Ti_Zr in the TiN(001)/a-ZrO₂/TiN(001) stack with 5.2 excess O per nm², 2.3 Å from the outermost electrode layer at interface 1, site with 1 N + 6 O nearest neighbours, areal density 8.6×10¹³ cm⁻²
functional: DFT-PBEsol
remark: one site in one model; includes a wider rearrangement of the stack; only its sign was checked against measurements
shift of the electron barrier (positive if the effective work function rises): 0.02 eV

Al on the Si sublattice in amorphous HfO₂/amorphous SiO₂ between TiN(001) electrodes with 1.7 excess O per square nanometre, 2.9 Å from the electrode's outer plane at interface 2 (with the amorphous SiO2), at a site bonded to 4 O, 8.6×10¹³ per cm²
functional: hybrid DFT (HSE06)
remark: one site in one model; only its sign was checked against measurements
shift of the electron barrier (positive if the effective work function rises): 0.50 eV

Ti-for-Zr substitution in a metal-insulator-metal structure (TiN(111) electrodes, orthorhombic Hf₀.₅Zr₀.₅O₂, 5.6 excess O per nm²), 3.0 Å from the electrode surface plane at interface 2, coordinated by 6 O, 6.3×10¹³ cm⁻²
functional: DFT (r2SCAN)
remark: one site in one model; the oxide holds a little charge at the Fermi level; only its sign was checked against measurements
shift of the electron barrier (positive if the effective work function rises): 0.11 eV